Computed values

vacancy-compensated La-doped Hf$_{0.5}$Zr$_{0.5}$O$_{2}$ in the antipolar Pbca structure, 6.25% La on cation sites, 1.56% V_O on O sites (clamped to the polar phase's (001) plane at +3% biaxial strain, in its own lowest orientation, one quasi-random Hf15Zr15La2O63 cell) was studied in r2SCAN+rVV10, where its effective coordination number of La equals 6.4, its mean bond length of La equals 2.410 Å, its effective coordination number of Hf equals 6.7, its mean bond length of Hf equals 2.153 Å, its effective coordination number of Zr equals 6.6 and its mean bond length of Zr equals 2.164 Å.

Within r2SCAN+rVV10, polar orthorhombic (space group No. 29) ZrO$_{2}$ co-substituted with La (3.12% of cation sites) and Gd (3.12% of cation sites) plus compensating O-site vacancies (1.56% of O sites) (stress-free, one quasi-random Zr30LaGdO63 cell) is found to have an effective coordination number of La of 6.4, a mean bond length of La of 2.402 Å, an effective coordination number of Zr of 6.6, a mean bond length of Zr of 2.144 Å, an effective coordination number of Gd of 6.8 and a mean bond length of Gd of 2.299 Å.

perovskite CaTiO3 with 1 La for Ca and 1 N for O in 8 formula units (lowest arrangement found, stress-free, space group P1) was studied in r2SCAN+rVV10 (remark: not checked against measurements), where its effective coordination number of La equals 8.5, its largest displacement of La from its ideal site equals 0.12 Å, its mean bond length of Ti equals 1.957 Å, its shortest bond of Ti equals 1.868 Å, its effective coordination number of Ti equals 5.9 and its largest displacement of Ti from its ideal site equals 0.11 Å.

(La,Al):Hf$_{0.5}$Zr$_{0.5}$O$_{2}$, tetragonal P42/nmc, 3.12% La plus 3.12% Al cation-site substitution with compensating vacancies on 1.56% of O sites (stress-free, one quasi-random Hf15Zr15LaAlO63 cell) was studied in r2SCAN+rVV10 (remark: the tetragonal cell is distorted, and is tetragonal only on average), where its effective coordination number of La equals 8.9, its mean bond length of La equals 2.516 Å, its effective coordination number of Hf equals 6.8, its mean bond length of Hf equals 2.143 Å, its effective coordination number of Zr equals 6.6 and its mean bond length of Zr equals 2.139 Å.

Within r2SCAN+rVV10, tetragonal (P42/nmc) ZrO$_{2}$ co-doped with 6.25 at.% La and 6.25 at.% V (cation basis) (stress-free, one quasi-random Zr28La2V2O64 cell) is found to have an effective coordination number of La of 7.8, a mean bond length of La of 2.421 Å, an effective coordination number of Zr of 6.5, a mean bond length of Zr of 2.146 Å, an effective coordination number of V of 4.0 and a mean bond length of V of 1.740 Å.

Within r2SCAN+rVV10, tetragonal (P42/nmc) ZrO$_{2}$ co-doped with 6.25 at.% La and 6.25 at.% Ta (cation basis) (stress-free, one quasi-random Zr28La2Ta2O64 cell) is found to have an effective coordination number of La of 7.9, a mean bond length of La of 2.413 Å, an effective coordination number of Zr of 6.6, a mean bond length of Zr of 2.152 Å, an effective coordination number of Ta of 4.8 and a mean bond length of Ta of 1.951 Å.

Within r2SCAN+rVV10, a (001)-oriented SrTiO$_{3}$/LaAlO$_{3}$ perovskite superlattice (3 and 1 cation planes in turn, stress-free, space group P4bm) (remark: not checked against measurements) is found to have an effective coordination number of La of 10.8, a largest displacement of La from its ideal site of 0.16 Å, a mean bond length of Ti of 1.942 Å, a shortest bond of Ti of 1.871 Å, an effective coordination number of Ti of 5.9 and a largest displacement of Ti from its ideal site of 0.14 Å.

La-doped m-HfO$_{2}$ (P21/c), 6.25 cat% La, with 1.56% compensating O vacancies (clamped to the polar phase's (001) plane at -3% biaxial strain, in its own lowest orientation, one quasi-random Hf30La2O63 cell) was studied in r2SCAN+rVV10, where its effective coordination number of La equals 5.8, its mean bond length of La equals 2.333 Å, its effective coordination number of Hf equals 6.5, its mean bond length of Hf equals 2.101 Å, its effective coordination number of O equals 3.3 and its mean bond length of O equals 2.105 Å.